Computed values

r²SCAN run on BaNiIrGe₂ [No. 119] finished: interband imaginary permittivity ε″ at 0.5 eV = 37, interband imaginary permittivity ε″ at 0.75 eV = 29, interband imaginary permittivity ε″ at 1 eV = 21, interband imaginary permittivity ε″ at 1.25 eV = 21, interband imaginary permittivity ε″ at 1.5 eV = 18, interband imaginary permittivity ε″ at 2 eV = 14